First-principles data

At the harmonic transition-state theory on rev-vdW-DF2 level, the reaction Al(CH3CH(CH2)CH3)I2* → AlI2* + CH3CH(CH2)CH3* on Al-terminated θ-CuAl2(001) (remark: this method missed its lab check on barriers) shows a base-10 logarithm of the forward reaction rate constant in s⁻¹ at 200 °C of 3.8, a base-10 logarithm of the forward reaction rate constant in s⁻¹ at 300 °C of 5.3, a base-10 logarithm of the forward reaction rate constant in s⁻¹ at 400 °C of 6.4, a lg(k_rev/s⁻¹) at 300 °C, site-normalised, unit coverages of 6.5 and a log10 γ at 300 °C, γ = reaction probability per gas-surface collision of 0.0.